Simulation summary

At the r²SCAN level, P replacing Ni at the (111) twin boundary in NiSi with the MnP structure (solute on the Ni site 1.3 Å away from the interface plane, boundary area of 1.14 nm² per solute atom) (remark: not checked against measurements) shows a segregation energy from substitutional solution in the NiSi bulk (negative when the solute is bound) of -0.73 eV.
According to HISS, an interstitial H atom close to the interface of amorphous HfO<sub>2</sub> with single-layer WSe<sub>2</sub> (0.3 Å into the monolayer WSe2 from interface 2, bonded to 1 O at charge +1, bonded to 1 Se at charge -1, Fermi level at the VBM of monolayer WSe2, against H2 molecules) (remark: one site in one model; not checked against measurements) has an E^f (q = -1) of 3.29 eV.
At the HISS level, a tungsten–vacancy defect pair (WHf–VO) in monoclinic hafnia (3-coordinate O site, mean O–Hf bond length 2.08 Å, spin-only moments 2 μB (charge -2) and 1 μB (charge -3)) (remark: the spin is unsure; such values missed their lab check) shows a vertical excitation energy from the defect level to the CBM, initial charge state -3 of 1.59 eV.
According to BEEF-vdW on rev-vdW-DF2 geometries, an ordered monolayer of the sulfonic acid C12H26O3S (R-SO3H → RSO3* + ½ H2, R = dodecyl) on adsorbate-free NiAl(110) (remark: not checked against measurements; a small difference, which magnifies errors) has a grafting energy per additional molecule between grafting densities of 3.46 and 4.33 nm⁻² (negative = favourable) of -2.2 eV.
At the harmonic transition-state theory on rev-vdW-DF2 level, MoF<sub>5</sub>(ads) → MoF<sub>4</sub>(ads) + F(ads) on Mo<sub>3</sub>Si(110) (Si termination, Si precoverage 8.9 nm⁻²) (lateral cell area: 1.35 nm²) (remark: this method missed its lab check on clean surfaces' barriers; may be too fast, as any rise to the separated fragments isn't counted) shows a log10 of the forward rate coefficient in s⁻¹ at 200 °C of 11.0, a log10 of the forward rate coefficient in s⁻¹ at 300 °C of 11.4, a log10 of the forward rate coefficient in s⁻¹ at 400 °C of 11.7 and a log₁₀ of the surface reaction probability per collision from the gas phase at 300 °C of 0.0.
According to ωB97X-D3(BJ), the vapor-phase ligand metathesis of Al(C<sub>2</sub>H<sub>5</sub>)<sub>2</sub>F with Zn(C<sub>2</sub>H<sub>5</sub>)<sub>2</sub> giving Al(C<sub>2</sub>H<sub>5</sub>)<sub>3</sub> and Zn(C<sub>2</sub>H<sub>5</sub>)F has an entropy of reaction at 298 K and 1 bar of -13.4 J/(mol K) and a zero-point energy difference (products minus reactants) of -1.3 kJ mol⁻¹.
At the r2SCAN+rVV10 + transition-state theory with a kT/h prefactor level, an O vacancy near the Si(001)/SiO<sub>2</sub> boundary (model no. 3) (0.1 Å into the amorphous SiO2 from interface 1, total charge 0, reaction: Si-Si + H2O → Si-OH + H-Si) (remark: one path at one site in one model; not checked against measurements) shows a base-10 logarithm of the zero-point-corrected forward rate in s⁻¹ at 125 °C of -7.3, a base-10 logarithm of the zero-point-corrected forward rate in s⁻¹ at 400 °C of 1.2, a base-10 logarithm of the reverse rate constant (s⁻¹) including zero-point energy at 125 °C of -16.7 and a base-10 logarithm of the reverse rate constant (s⁻¹) including zero-point energy at 400 °C of -4.3.
According to r2SCAN+rVV10, the band of the O-H stretch of hydrogen-bonded OH bonded to Si (one mode per cell) at the reacting site after the step O-SiMe3* + AlMe2(OiPr) → O-AlMe(OiPr)* + SiMe4 (earlier: SiMe3(NMe2) binds at O-H and loses NMe2 as HNMe2) on α-cristobalite SiO2(101) with 4.9 single silanols per nm² (1.6 nm² cell) (remark: such values missed their lab check in r2SCAN+rVV10; the product may have lower forms) has a harmonic vibrational frequency of 2879 cm⁻¹ and an ω<sub>harm</sub> (D in place of H) of 2110 cm⁻¹.
At the r²SCAN level, interstitial O atom in the vicinity of the a-HfO<sub>2</sub>/a-InGa<sub>3</sub>Zn<sub>2</sub>O<sub>8</sub> interface (interface 2, depth 4.1 Å into a-HfO<sub>2</sub>, CN(Hf) = 2 and CN(O) = 1 for charge 0, CN(Hf) = 5 for charge -2) (remark: one site in one model; a metastable level in HSE06; not converged with the cell's size; its depth differs with its charge; the same calculation in HSE06 missed its lab check) shows an ε(-1/-2) − E<sub>VBM</sub>, a-InGa<sub>3</sub>Zn<sub>2</sub>O<sub>8</sub> of 0.61 eV.
According to r2SCAN+rVV10 on rev-vdW-DF2 geometries, an ordered monolayer of the alcohol C12H26O (R-OH → RO* + H*, R = dodecyl, H* on a surface anion) on bare wurtzite ZnO(10-10) (remark: not checked against measurements; a small difference, which magnifies errors; at one density or more, protons moved, so the layer isn't quite the equation's product) has a grafting energy per additional molecule between grafting densities of 2.98 and 3.98 nm⁻² (negative = favourable) of -2.4 eV and a grafting energy per additional molecule between grafting densities of 3.98 and 4.47 nm⁻² (negative = favourable) of -2.0 eV.
At the r²SCAN level, an O atom (bonded to 4 In; 3.58 Å from the defect) at an O vacancy with one H 3.6 Å away (charge -1; as H on metal; the missing O was bonded to 2 In, 1 Ga and 1 Zn; the metals nearest to the vacant site are Zn at 1.8 Å, In at 1.8 Å, Zn at 2.5 Å, In at 2.7 Å and In at 3.5 Å) in non-crystalline In–Ga–Zn oxide with [In]:[Ga]:[Zn] = 4:1:1 (remark: such values missed their lab check; a learned potential made the glass; it may ionize in a larger cell; metals trap two of the electrons, and in HSE06 such forms are almost never as stable as charge +1) shows a ¹⁷O quadrupole coupling C_Q (eQV_zz/h) of 2.34 MHz and a quadrupole asymmetry parameter η of 0.70.
According to optB88-vdW//rev-vdW-DF2, the reaction Si2H6* → SiH3SiH2* + H* on Si-terminated IrSi(011) (axes b < a < c) precovered with 2.5 CH2CHCH2 per nm² (lateral cell area: 1.57 nm²) (remark: the same calculation in rev-vdW-DF2 missed its lab check on clean surfaces' barriers; it may split as it lands; the saddle has no imaginary mode on a rigid slab; the saddle is mainly another motion than the bond's breaking) has a reaction barrier measured from the adsorbed reactant of 0.17 eV.
According to ωB97M-V/SMD//B3LYP-D4, the GeH(SiH<sub>3</sub>)<sub>2</sub>-SiH<sub>3</sub> + H<sub>2</sub>SO<sub>5</sub> reaction in water (Ge–Si bond oxidation, cluster model of SiGe) (3 extra explicit H2O, preassociated etchant at 1 mol/L, concerted oxidation) (remark: this method missed its lab check; probably too high, as this functional overestimates saddles with a long O-O bond) has an electronic energy of the transition state relative to the separated reactants (Ge-O forms, Si-O forms, Ge-Si breaks, O-O breaks and H transfer) of 88.7 kJ/mol.
At the r²SCAN level, a Zn atom (bonded to 5 O; to 4 O without the defect; 2.49 Å from the defect) at interstitial H (charge +1; as a hydroxyl; nearest metals Zn at 2.5 Å, Zn at 2.5 Å, Ga at 2.7 Å, Zn at 2.9 Å and Zn at 3.3 Å) in amorphous Ga-Zn-O with Ga:Zn = 1:5 (remark: not checked against measurements; a learned potential made the glass; without the cell's charged background, about 0.2 eV higher per unit of positive charge; with the core hole its sign may differ) shows a ΔE<sub>B</sub>(Zn 1s, initial state) with respect to the pristine-film Zn average of 0.49 eV and an initial-state ΔBE(Zn 1s) vs. the same atom without the defect of 0.23 eV.
At the LAK on r2SCAN geometries level, Li-doped ZnSe (F-43m, 6.9×10²⁰ cm⁻³, 3.12% of Zn sites substituted) (neutral dopants on a regular lattice, r2SCAN cell of the dopant-free crystal, SOC off) (remark: not checked against measurements) shows a depth of E<sub>F</sub> below the valence-band edge for rigid undoped-host bands with the same hole count of 0.141 eV and a N(E<sub>F</sub>) of the undoped host with rigid bands at the same hole concentration of 7.4e+21 per eV per cm³.
At the PBE0-D3(BJ) on r2SCAN+rVV10 geometries level, the reaction Hf-N + H2 → Hf-H + H-N of one molecule with one Hf-N bond in amorphous phase of Hf<sub>2</sub>Si<sub>2</sub>O<sub>5</sub>N<sub>2</sub> (single typical site: bond length 2.46 Å, Hf under attack with 5 O and 3 N neighbors, departing N with 1 Si and 3 Hf neighbors and angles to the bond of 94°, 94° and 127°) (remark: the same calculation in r2SCAN+rVV10 missed its lab check on reaction energies; a learned potential made the glass; other bonds change too; the search is unsure in glasses with a metal) shows a net reaction energy E<sub>rxn</sub> (reference: molecule in vacuum and empty glass matrix, negative values favorable) of 1.09 eV.
According to r²SCAN, beryllium diffusing by the vacancy mechanism in AlTa<sub>2</sub>C [P6<sub>3</sub>/mmc] (occupying the Al lattice site, associated with a missing Al atom) (remark: this method missed its lab check; diffusion in real samples may be far faster) has an activation energy for diffusion including the vacancy formation energy relative to bulk aluminum of 3.70 eV.
At the RPBE on r2SCAN geometries level, hafnium-site manganese (MnHf) in hafnium diboride [P6/mmm] (remark: not checked against measurements; may not be converged with the cell's size) shows a heat of solution of manganese (references: bulk Mn and bulk Hf) of 2.97 eV.
According to RPBE//rev-vdW-DF2, CH<sub>2</sub>OH(ads) on Cl-precovered Ru(0001) with an Cl areal density of 5.9 × 10^14 cm⁻² (lateral cell area: 1.02 nm²) (remark: the same calculation in rev-vdW-DF2 missed its lab check on clean surfaces) has a formation energy w.r.t. CH<sub>4</sub>(g) + H<sub>2</sub>O(g) + H<sub>2</sub>(g) of 1.86 eV and an adsorption energy penalty vs. the clean surface (positive = weaker binding) of 0.15 eV.
At the LAK ΔSCF on r2SCAN geometries level, an O atom (neighbours Ga at 1.88 Å (which has 4 O), Ga at 1.95 Å (5 O), In at 2.09 Å (5 O)) in amorphous In-Ga-O with In:Ga = 1:1 (quenched structure 5, no defects) (remark: not checked against measurements; a learned potential made the glass) shows an O 1s chemical shift in binding energy, referenced to the average of all O sites in the defect-free film of 0.56 eV.
According to ωB97M-V/SMD//B3LYP-D4, the second intermediate in the aqueous cleavage of the Si-O bond of Si(OSiH3)2(O⁻)-OSiH3 (a cluster model of SiO2 in an alkali) by water (helped by H3PO4) (3 further explicit waters, etchant at 1 mol/L, associative path; at this point: adduct) has a Wiberg bond order (WBO) of the silicon–oxygen bond to the leaving group of 0.49, a central Si atomic charge (IAO) of 1.85 e and an IAO-derived partial atomic charge on the O being displaced of -0.98 e.
At the r²SCAN level, an O atom (bonded to 2 In, 1 Ga and 1 Zn; to 1 In, 1 Ga and 1 Zn without the defect; 3.46 Å from the defect) at an O vacancy holding one H (charge +1; as H on metal; the missing O was bonded to 1 In and 2 Ga; nearest metals Ga at 1.7 Å, Ga at 2.1 Å, In at 2.5 Å, Ga at 3.0 Å and Zn at 3.6 Å) in amorphous In-Ga-Zn oxide (In:Ga:Zn = 3:2:1) (remark: not checked against measurements; a learned potential made the glass; without the cell's charged background, about 0.2 eV higher per unit of positive charge; with the core hole its sign may differ) shows a ΔE<sub>B</sub>(O 1s, initial state) with respect to the pristine-film O average of 0.42 eV and an initial-state ΔBE(O 1s) vs. the same atom without the defect of 0.03 eV.
According to HSE, P42/nmc tetragonal HfO<sub>2</sub> containing 9.38% gallium and 9.38% vanadium on the metal sites (stress-free, Hf<sub>26</sub>Ga<sub>3</sub>V<sub>3</sub>O<sub>64</sub> SQS supercell, one configuration) (remark: not checked against measurements; the tetragonal cell is distorted, and is tetragonal only on average) has a shortest edge length of the pseudo-cubic unit cell of 5.017 Å, a middle pseudocubic lattice parameter of 5.053 Å and a longest edge of the pseudocubic cell of 5.291 Å.
At the r²SCAN level, Sb on Zn's site in ZnTe [F-43m] (in its lowest form at each charge) (remark: not checked against measurements) shows a one third of the trace of the isotropic elastic dipole tensor, Tr(P)/3, in the +2 charge state with the Fermi energy at the valence-band edge (positive if the defect expands the lattice) of 9.9 eV.
According to TASK on r2SCAN geometries, BP (F-43m) with Mg on 6.25% of the B sites (2.7×10²¹ cm⁻³) (periodic array of neutral dopants, at the undoped r2SCAN lattice, no spin-orbit coupling) (remark: not checked against measurements) has an E<sub>V</sub>(doped) − E<sub>V</sub>(undoped) with the host cores aligned of 0.548 eV, a VBM spectral weight of 71 %, a Mg character of the VBM of 2.7 %, a dopant-induced CB edge shift (host-core reference) of 0.225 eV, a fraction of spectral weight preserved at the conduction band edge of 88 % and a projection of the CBM state onto Mg of 1.4 %.
At the LAK on r2SCAN geometries level, a Ga atom (bonded to 5 O at 1.89 to 2.07 Å) in amorphous Ga-Zn oxide (Ga:Zn = 2:1) (defect-free, quenched sample 5) (remark: such values missed their lab check; a learned potential made the glass) shows a C_Q(⁷¹Ga) of 8.9 MHz.
At the transition-state theory on HSE06-D3(BJ)//r2SCAN+rVV10 with a ωB97M-V cluster correction level, the reaction P(SiH3)3(g) → P(SiH3)2* + SiH3* (dissociative adsorption) at the two atoms of one dimer (bare Si and bare Si) on otherwise Cl-covered Si(001)-2×1 (2.36 nm² cell) (remark: r2SCAN+rVV10 missed its lab check on barriers) shows a log10 surface reaction rate constant (s⁻¹, from the adsorbed state, 1000 °C) of 10.6.
At the B3LYP-D4/C-PCM level, the second transition state in the aqueous cleavage of the Si-O bond of SiF2-O in the ring SiF2O(SiH2O) (a cluster model of strained SiO2) by H3PO4 (3 further explicit waters, etchant at 1 mol/L, associative path; at this point: 2 H transfers) shows a distance between the central Si and the leaving O of 1.761 Å and an unsigned wavenumber of the imaginary mode of 521 cm⁻¹.
At the r²SCAN level, a selenium–hydrogen defect pair (Se<sub>P</sub>–H<sub>i</sub>) in indium(III) phosphide (charge 0, C3v symmetry, atom: the defect's H, with 1 In as neighbours) shows an Einstein frequency along the stiffest axis (all other atoms fixed) of 1323 cm⁻¹, an Einstein-oscillator wavenumber ν̃_E for one atom vibrating along its second-stiffest axis in an otherwise rigid lattice of 694 cm⁻¹ and a lowest vibrational wavenumber from the single-atom partial Hessian (all other atoms frozen) of 691 cm⁻¹.
According to transition-state theory on r2SCAN+rVV10 with RPBE's prefactor, a lone Ru atom adsorbed on Ni(111) with both in-plane lattice constants expanded by 1.5% (remark: not checked against measurements) has a Γ<sub>hop</sub> per path in the easiest direction at 25 °C of 4.7e+10 s⁻¹ and a Γ<sub>hop</sub> per path in the easiest direction at 100 °C of 1e+11 s⁻¹.
According to HSE06 on r2SCAN geometries, an O atom (bonded to 3 In and 1 Ga; 3.40 Å from the defect) at interstitial H (charge -1; as a hydroxyl; nearest metals Ga at 2.5 Å, In at 2.7 Å, Ga at 2.7 Å, In at 2.9 Å and Ga at 3.1 Å) in non-crystalline In–Ga–Zn oxide with [In]:[Ga]:[Zn] = 3:1:1 (remark: such values missed their lab check; a learned potential made the glass; it may ionize in a larger cell; metals trap two of the electrons, and in HSE06 such forms are almost never as stable as charge +1; includes a lasting rearrangement of the glass) has a ¹⁷O quadrupole coupling C_Q (eQV_zz/h) of 2.24 MHz.
At the HSE06 on r2SCAN+rVV10 geometries level, the polar Pca2₁ phase of HfO<sub>2</sub> with 6.25 cat.% Er and compensating vacancies on 1.56% of O sites ((111) epitaxial film, biaxial strain of -2%, alloy modelled by one Hf<sub>30</sub>Er<sub>2</sub>O<sub>63</sub> SQS, spatially uniform switching where the spacer layers turn polar and the polar layers turn into spacers) (remark: 4f levels left out) shows a calculated E<sub>g</sub> (at the transition state) of 5.3 eV.